DFT results

According to r2SCAN+SOC, Ta7Ir6 (R-3m) has a density of states within about 0.4 eV of the Fermi level of 0.753 states/eV per atom.
At the LDA level, ScBi2S4Cl (C2/m) (remark: doubtful: it includes the strain energy of another functional's geometry) shows a formation energy of -1.20 eV per atom.